Ta3Nb2TiC6 in P1, neutral vacancy on the niobium sublattice (site 1 of 2), 24 atoms per supercell
functional: r²SCAN
mean outward shift of the defect site's first shell of neighbours: 0.045 Å
largest shift of a host atom: 0.089 Å

MgCdZnO3 in P63mc, neutral vacancy on the zinc sublattice, 48 atoms per supercell
functional: r²SCAN
mean outward shift of the defect site's first shell of neighbours: 0.204 Å
largest shift of a host atom: 0.271 Å